Computed values

| Formula | Symmetry | Case | Method | Remark | Result |
|---|---|---|---|---|---|
| CuCo2AuO4 | P-6m2 | temperature: 300 | Boltzmann equation in r2SCAN+U | - | isotropically averaged lattice contribution to the thermal conductivity at 300 K (DFT+U, r2SCAN functional) 65.5 W/m-K; minimum over directions of the lattice thermal conductivity κ_l at 300 K from Boltzmann transport using r2SCAN with a Hubbard U correction 34.84 W/m-K; lattice thermal conductivity anisotropy κ_max/κ_min at 300 K (r2SCAN+U, BTE) 2.32; mean relative phonon linewidth at 300 K (BTE, r2SCAN+U) 1.12 %; wave-like tunneling fraction of the lattice thermal conductivity at 300 K from the Boltzmann transport equation with r2SCAN+U 0.12 % |
| Pd3Ni2O8 | R-3m | temperature: 300 | Boltzmann equation in r2SCAN+U | without scattering by spins | isotropically averaged lattice contribution to the thermal conductivity at 300 K (DFT+U, r2SCAN functional) 14.5 W/m-K; minimum over directions of the lattice thermal conductivity κ_l at 300 K from Boltzmann transport using r2SCAN with a Hubbard U correction 6.52 W/m-K; lattice thermal conductivity anisotropy κ_max/κ_min at 300 K (r2SCAN+U, BTE) 2.85 |
| NiSiB2O6 | R-3 | temperature: 300 | Boltzmann equation in r2SCAN+U | without scattering by spins | isotropically averaged lattice contribution to the thermal conductivity at 300 K (DFT+U, r2SCAN functional) 23.4 W/m-K; minimum over directions of the lattice thermal conductivity κ_l at 300 K from Boltzmann transport using r2SCAN with a Hubbard U correction 18.73 W/m-K; lattice thermal conductivity anisotropy κ_max/κ_min at 300 K (r2SCAN+U, BTE) 1.37 |
| MgNiO2 | R-3m | temperature: 300 | Boltzmann equation in r2SCAN+U | without scattering by spins | isotropically averaged lattice contribution to the thermal conductivity at 300 K (DFT+U, r2SCAN functional) 25.8 W/m-K; minimum over directions of the lattice thermal conductivity κ_l at 300 K from Boltzmann transport using r2SCAN with a Hubbard U correction 22.68 W/m-K; lattice thermal conductivity anisotropy κ_max/κ_min at 300 K (r2SCAN+U, BTE) 1.21 |
| VMg4O5 | R-3m | temperature: 300 | Boltzmann equation in r2SCAN+U | without scattering by spins | isotropically averaged lattice contribution to the thermal conductivity at 300 K (DFT+U, r2SCAN functional) 25.8 W/m-K |
| Cu2Pb8O9 | P1 | temperature: 300 | Boltzmann equation in r2SCAN+U | - | isotropically averaged lattice contribution to the thermal conductivity at 300 K (DFT+U, r2SCAN functional) 0.68 W/m-K; minimum over directions of the lattice thermal conductivity κ_l at 300 K from Boltzmann transport using r2SCAN with a Hubbard U correction 0.32 W/m-K; lattice thermal conductivity anisotropy κ_max/κ_min at 300 K (r2SCAN+U, BTE) 3.19; mean relative phonon linewidth at 300 K (BTE, r2SCAN+U) 6.67 %; wave-like tunneling fraction of the lattice thermal conductivity at 300 K from the Boltzmann transport equation with r2SCAN+U 40.97 % |
| delafossite copper gallium oxide | - | temperature: 300 | Boltzmann equation in r2SCAN+U | - | isotropically averaged lattice contribution to the thermal conductivity at 300 K (DFT+U, r2SCAN functional) 29.0 W/m-K; minimum over directions of the lattice thermal conductivity κ_l at 300 K from Boltzmann transport using r2SCAN with a Hubbard U correction 23.45 W/m-K; lattice thermal conductivity anisotropy κ_max/κ_min at 300 K (r2SCAN+U, BTE) 1.70; mean relative phonon linewidth at 300 K (BTE, r2SCAN+U) 1.90 %; wave-like tunneling fraction of the lattice thermal conductivity at 300 K from the Boltzmann transport equation with r2SCAN+U 1.00 % |
| V2TiAl2O10 | P-1 | temperature: 300 | Boltzmann equation in r2SCAN+U | - | isotropically averaged lattice contribution to the thermal conductivity at 300 K (DFT+U, r2SCAN functional) 9.20 W/m-K; minimum over directions of the lattice thermal conductivity κ_l at 300 K from Boltzmann transport using r2SCAN with a Hubbard U correction 7.40 W/m-K; lattice thermal conductivity anisotropy κ_max/κ_min at 300 K (r2SCAN+U, BTE) 1.42; mean relative phonon linewidth at 300 K (BTE, r2SCAN+U) 1.43 %; wave-like tunneling fraction of the lattice thermal conductivity at 300 K from the Boltzmann transport equation with r2SCAN+U 6.43 % |
| PdCu3O3 | C2/c | temperature: 300 | Boltzmann equation in r2SCAN+U | without scattering by spins | isotropically averaged lattice contribution to the thermal conductivity at 300 K (DFT+U, r2SCAN functional) 13.8 W/m-K; minimum over directions of the lattice thermal conductivity κ_l at 300 K from Boltzmann transport using r2SCAN with a Hubbard U correction 12.41 W/m-K; lattice thermal conductivity anisotropy κ_max/κ_min at 300 K (r2SCAN+U, BTE) 1.23 |
| paramelaconite (Cu4O3) | - | temperature: 300 | Boltzmann equation in r2SCAN+U | without scattering by spins | isotropically averaged lattice contribution to the thermal conductivity at 300 K (DFT+U, r2SCAN functional) 14.2 W/m-K; minimum over directions of the lattice thermal conductivity κ_l at 300 K from Boltzmann transport using r2SCAN with a Hubbard U correction 10.30 W/m-K; lattice thermal conductivity anisotropy κ_max/κ_min at 300 K (r2SCAN+U, BTE) 1.57 |
| WAlO4 | C2/m | temperature: 300 | Boltzmann equation in r2SCAN+U | - | isotropically averaged lattice contribution to the thermal conductivity at 300 K (DFT+U, r2SCAN functional) 32.8 W/m-K; minimum over directions of the lattice thermal conductivity κ_l at 300 K from Boltzmann transport using r2SCAN with a Hubbard U correction 19.20 W/m-K; lattice thermal conductivity anisotropy κ_max/κ_min at 300 K (r2SCAN+U, BTE) 2.32; mean relative phonon linewidth at 300 K (BTE, r2SCAN+U) 0.90 %; wave-like tunneling fraction of the lattice thermal conductivity at 300 K from the Boltzmann transport equation with r2SCAN+U 1.00 % |
| FeGaF6 | R-3 | temperature: 300 | Boltzmann equation in r2SCAN+U | without scattering by spins | isotropically averaged lattice contribution to the thermal conductivity at 300 K (DFT+U, r2SCAN functional) 8.90 W/m-K; minimum over directions of the lattice thermal conductivity κ_l at 300 K from Boltzmann transport using r2SCAN with a Hubbard U correction 7.66 W/m-K; lattice thermal conductivity anisotropy κ_max/κ_min at 300 K (r2SCAN+U, BTE) 1.48 |